DFT results

Calculations on the (110) surface of YScN2 (I41/amd) (9.9 Å film) with DFT (LDA) (remark: doubtful: it includes the strain energy of another functional's geometry) yield a surface energy σ of 2.4 J/m^2. With r2SCAN+SOC, we obtain for the (10-10) surface of PtAg5 (P-62m) (4.3 Å film) (remark: doubtful: it includes the strain energy of another functional's geometry) a surface energy σ of 1.1 J/m^2. Calculations on the (100) surface of Ag₃AsS₄ (I4̄2m) (14.1 Å thick film) with DFT (r2SCAN) yield a surface energy σ of 0.4 J/m^2. With DFT (LDA), we obtain for the (112̄0) surface of Ti (R3̄m) (4.3 Å thick film) (remark: doubtful: it includes the strain energy of another functional's geometry) a surface energy σ of 2.2 J/m^2. As measured, Ti (P63/mmc) has a mean surface energy of 1.7 J/m². With DFT (r2SCAN), we obtain for the (101) surface of BaIn₂Te₄ (P4/nbm) (13.6 Å thick film) a surface energy σ of 0.4 J/m^2. With r2SCAN+SOC, we obtain for the (110) surface of Ti₂WRu (P4/mmm) (10.9 Å thick film) a surface energy σ of 2.8 J/m^2. Calculations on the (100) surface of LaRhNiSnAs (P4/nmm) (4.3 Å film) with HSEsol (remark: doubtful: it includes the strain energy of another functional's geometry) yield a surface energy σ of 1.2 J/m^2. With DFT-PBEsol, we obtain for the (110) surface of MnCo4Pd (P2/m) (4.4 Å film) a surface energy σ of 2.4 J/m^2. With mBEEF, we obtain for the (100) surface of Ba₂CdB₂O₆ (C2/m) (8.5 Å thick film) (remark: doubtful: it includes the strain energy of another functional's geometry) a surface energy σ of 0.7 J/m^2. Calculations on the (101̄1) surface of Sn₄Bi₂P (R3̄m) (7.4 Å thick film) with hybrid DFT (HSE06) (remark: doubtful: it includes the strain energy of another functional's geometry) yield a surface energy σ of 0.3 J/m^2. With DFT-PBEsol, we obtain for the (11-20) surface of Hf4C2SbAs (P-6m2) (5.1 Å film) a surface energy σ of 2.2 J/m^2. Calculations on the (001) surface of RuAsTe (P21/c) (11.7 Å film) with DFT (LDA) (remark: doubtful: it includes the strain energy of another functional's geometry) yield a surface energy σ of 1.3 J/m^2.